Relaxed structures from a DFT study of Hf at the coincidence interface of Cu(111) with N-terminated WC-type TaN(0001)

They can include metastable forms and reference structures, such as a clean host or a free molecule. Learned potentials proposed many of the starting structures, and made any amorphous part.

A slab (Cu83HfN36Ta27), relaxed in r2SCAN with the first 30 atoms held:
147
Lattice="7.5849 4.3791 0 -7.5849 4.3791 0 0 0 35.15" pbc="T T F"
Ta 0.838 1.462 13.418
Ta -1.683 2.925 13.418
Ta 3.374 2.925 13.418
Ta -4.218 4.389 13.418
Ta 0.839 4.39 13.418
Ta 5.895 4.39 13.418
Ta -1.69 5.841 13.418
Ta 3.366 5.841 13.418
Ta 0.846 7.304 13.418
N -3.373 2.926 14.565
N 1.684 2.925 14.565
N -0.845 7.305 14.565
N -0.845 1.466 14.683
N -5.901 4.385 14.675
N -0.845 4.385 14.675
N 4.212 4.385 14.675
N -3.373 5.845 14.683
N 1.684 5.845 14.683
Cu 0.448 0.782 16.236
Cu -0.899 2.927 16.236
Cu 4.157 2.927 16.236
Cu -4.612 5.067 16.236
Cu 0.445 5.067 16.236
Cu 5.502 5.067 16.236
Cu -2.08 5.161 16.236
Cu 2.977 5.161 16.236
Cu 1.629 7.306 16.236
Cu -3.373 2.926 16.441
Cu 1.684 2.925 16.441
Cu -0.845 7.305 16.441
N -0.844 1.464 6.496
N -3.372 2.924 6.496
N 1.685 2.924 6.496
N -5.9 4.383 6.496
N -0.844 4.383 6.496
N 4.213 4.383 6.496
N -3.372 5.843 6.496
N 1.685 5.843 6.496
N -0.844 7.303 6.496
Ta 0.84 1.467 7.539
Ta -1.688 2.926 7.539
Ta 3.369 2.926 7.539
Ta -4.216 4.386 7.539
Ta 0.84 4.386 7.539
Ta 5.897 4.386 7.539
Ta -1.688 5.846 7.539
Ta 3.369 5.846 7.539
Ta 0.84 7.306 7.539
N -0.845 1.466 9.103
N -3.373 2.926 9.104
N 1.683 2.926 9.104
N -5.902 4.386 9.103
N -0.845 4.386 9.103
N 4.212 4.386 9.103
N -3.373 5.845 9.103
N 1.683 5.845 9.103
N -0.845 7.305 9.104
Ta 0.841 1.466 10.509
Ta -1.688 2.926 10.509
Ta 3.369 2.925 10.509
Ta -4.216 4.385 10.509
Ta 0.841 4.385 10.509
Ta 5.897 4.385 10.509
Ta -1.687 5.845 10.509
Ta 3.369 5.845 10.509
Ta 0.841 7.305 10.509
N -0.845 1.466 11.931
N -3.373 2.925 11.925
N 1.684 2.926 11.925
N -5.901 4.385 11.93
N -0.844 4.385 11.931
N 4.212 4.385 11.93
N -3.373 5.845 11.931
N 1.684 5.845 11.931
N -0.845 7.305 11.925
Cu -5.902 4.384 18.298
Cu -0.846 4.384 18.299
Cu 4.21 4.385 18.299
Cu -2.102 2.175 18.367
Cu 0.399 2.199 18.366
Cu 2.953 2.174 18.366
Cu -3.36 4.401 18.365
Cu 1.698 4.402 18.366
Cu 6.754 4.399 18.366
Cu -2.132 6.578 18.366
Cu 0.423 6.554 18.366
Cu 2.926 6.58 18.365
Cu -0.845 1.464 20.434
Cu 1.681 1.457 20.414
Cu -4.643 3.662 20.413
Cu -2.104 3.657 20.411
Cu 0.415 3.659 20.411
Cu 2.954 3.655 20.411
Cu 5.469 3.659 20.411
Cu -3.376 5.844 20.437
Cu -0.851 5.836 20.411
Cu 1.682 5.847 20.434
Cu 4.207 5.839 20.411
Cu 0.426 8.036 20.411
Cu 0.422 0.737 22.489
Cu -3.373 2.927 22.475
Cu -0.845 2.929 22.481
Cu 1.685 2.925 22.476
Cu 4.212 2.927 22.489
Cu -4.638 5.115 22.495
Cu -2.109 5.115 22.489
Cu 0.418 5.115 22.483
Cu 2.949 5.113 22.481
Cu 5.474 5.115 22.483
Cu -0.843 7.306 22.469
Cu 1.686 7.308 22.488
Cu -2.113 2.197 24.545
Cu -0.85 4.387 24.547
Cu 1.682 4.381 24.545
Cu 4.21 4.381 24.547
Cu 6.741 4.385 24.544
Cu -2.108 6.576 24.55
Cu 0.419 6.577 24.544
Cu 0.417 2.197 24.55
Cu 2.945 2.195 24.555
Cu -5.903 4.385 24.555
Cu -3.376 4.384 24.555
Cu 2.948 6.573 24.55
Cu -0.856 1.475 26.604
Cu 1.688 1.462 26.638
Cu 2.946 3.648 26.609
Cu -4.639 3.662 26.638
Cu -2.116 3.659 26.609
Cu 0.406 3.658 26.604
Cu 5.488 3.66 26.605
Cu -3.38 5.842 26.638
Cu 1.686 5.832 26.604
Cu 4.207 5.833 26.604
Cu -0.836 5.854 26.605
Cu 0.424 8.038 26.61
Cu 0.346 0.73 28.669
Cu -3.337 2.866 28.667
Cu -0.846 2.924 28.676
Cu 1.649 2.988 28.667
Cu 4.241 2.988 28.668
Cu -2.041 5.111 28.668
Cu 0.416 5.114 28.671
Cu 2.945 5.117 28.676
Cu 5.473 5.114 28.671
Cu 1.641 7.245 28.669
Cu -0.85 7.302 28.678
Hf -4.641 5.114 28.988
